Computed values

crystal; symmetry; system; theory; remark; result; experimental value
silver indium selenide (AgInSe2); R-3m; +1.5% uniaxial strain along [1-100], other dimensions held; HSE06; -; "elastic strain energy 1.581 meV per atom; applied uniaxial stress (σ > 0 for tension) 1.464 GPa"; -
O8Sc4Sn; C2/m; -; r2SCAN; doubtful; directionally averaged hole effective mass (harmonic mean) 4.240 m0; -
AlAs3Ga2; P-3m1; -; HSE06; -; computed band gap 0.00 eV; -
Pb3Se3SnTe; R3m; -1% biaxial strain in the (0001) plane; r2SCAN; -; computed band gap 0.55 eV; -
GeSc2Se; R-3m; on the lattice of Sc2GeS; r2SCAN; -; "electronic density of states near the Fermi level (within about 0.2 eV) 0.177 states/eV per atom; average band velocity magnitude at EF 5.955 10⁵ m/s; direction-averaged Drude plasma frequency 2.846 eV; in-plane Drude plasma frequency 2.960 eV; c-axis Drude plasma frequency 2.605 eV; product of resistivity and electron mean free path, averaged over directions 37.90 10⁻¹⁶ Ω m²"; -
tin telluride (SnTe); R3m; -; MS1; -; energy relative to the rock-salt phase -0.68 meV per atom; -
high-temperature Ge3Ru2; -; -1.5% biaxial strain in the (001) plane; optB88-vdW; -; computed Eg^dir 0.481 eV; unstrained Ge3Ru2 (high-temperature, P-4c2): band gap 0.34 eV (thermal gap)
Ca2LiNSr; P4/mmm; -; r2SCAN; -; computed band gap 0.00 eV; -
AgGaSe4Zn2; I-42m; +2.4% uniaxial strain along [110]; HSE06; without LO-TO splitting; highest Γ-point phonon frequency 247 cm⁻¹; -
SiSSe; Ima2; +2% biaxial strain in the (010) plane; LDA; "doubtful: it relaxed to a cell whose proportions differ from the given one's by over 8%; without LO-TO splitting"; highest Γ-point phonon frequency 569 cm⁻¹; -
NiAl2; Cmcm; -; LDA; -; computed band gap 0.00 eV; -
In2Ni2SbSn; P-4m2; -; HISS; -; electronic density of states near the Fermi level (within about 0.2 eV) 0.310 states/eV per atom; -